First-principles data

| Compound | Space group | Theory | Result |
|---|---|---|---|
| antiperovskite Ni₃CuN | - | r²SCAN | minimum nickel–nitrogen bond distance d_min 1.85 angstrom; minimum nickel–copper bond distance d_min 2.62 angstrom |
| PrCu₂Ge₂ | I4/mmm, No. 139 | r²SCAN | minimum copper–germanium bond distance d_min 2.44 angstrom; minimum praseodymium–germanium bond distance d_min 3.21 angstrom |
| CdGeIrO6 | P-31c | r²SCAN | minimum germanium–oxygen bond distance d_min 1.89 angstrom; minimum iridium–oxygen bond distance d_min 1.93 angstrom; minimum cadmium–oxygen bond distance d_min 2.31 angstrom |
| Na₃Ce₂TiSe₆ | C2/m, No. 12 | r2SCAN+rVV10 | minimum titanium–selenium bond distance d_min 2.65 angstrom; minimum sodium–selenium bond distance d_min 2.93 angstrom; minimum cerium–selenium bond distance d_min 2.94 angstrom |
| Hf₂ZrCo₂ | P4/mbm, No. 127 | r²SCAN | minimum hafnium–cobalt bond distance d_min 2.68 angstrom; minimum zirconium–cobalt bond distance d_min 2.86 angstrom |
| Y₂CTe | R3̄m, No. 166 | r²SCAN | minimum yttrium–carbon bond distance d_min 2.58 angstrom; minimum yttrium–tellurium bond distance d_min 3.11 angstrom |
| Sc₄Pd₂Ga₅ | P2/m, No. 10 | r²SCAN | minimum palladium–gallium bond distance d_min 2.62 angstrom; shortest Ga–Ga bond length 2.66 angstrom; minimum scandium–palladium bond distance d_min 2.71 angstrom |
| Rh4SnSb | Cmcm | r²SCAN | minimum rhodium–antimony bond distance d_min 2.62 angstrom; minimum rhodium–tin bond distance d_min 2.70 angstrom; shortest Rh–Rh bond length 2.72 angstrom |
| C₁₆H₁₀F₄O₂S₂ | C2/c, No. 15 | r2SCAN+rVV10 | minimum carbon–hydrogen bond distance d_min 1.08 angstrom; minimum carbon–oxygen bond distance d_min 1.22 angstrom; minimum carbon–fluorine bond distance d_min 1.36 angstrom; shortest C–C bond length 1.37 angstrom; minimum carbon–sulfur bond distance d_min 1.71 angstrom |
| Ba₉Ca₃La₄Fe₈O₃₀ | P1, No. 1 | r2SCAN+U | minimum iron–oxygen bond distance d_min 1.84 angstrom; minimum calcium–oxygen bond distance d_min 2.30 angstrom; minimum lanthanum–oxygen bond distance d_min 2.35 angstrom; minimum barium–oxygen bond distance d_min 2.57 angstrom |
| TiNbSn2Sb2 | P4mm | r²SCAN | shortest Sn–Sn bond length 2.79 angstrom; minimum titanium–antimony bond distance d_min 2.90 angstrom; minimum niobium–antimony bond distance d_min 2.97 angstrom |
| ZnIn₃Sn | P2₁/c, No. 14 | r²SCAN | shortest Zn–Zn bond length 2.54 angstrom; minimum zinc–indium bond distance d_min 2.77 angstrom; minimum zinc–tin bond distance d_min 2.88 angstrom; shortest In–In bond length 3.01 angstrom |